DFT results

[DFT (r2SCAN)] La2RuC4 (Ibam): lightness (L*) = 71, colour parameter a* = -4, yellowness (b*) = 4, C* value in CIELAB color space = 6